Tb3Ni6Ga2 (Im-3m): theory against experiment

Lattice constant a
- experiment: 8.894 Å (Ce3Ni6Si2 type)
- calculated, PBE: 8.899 Å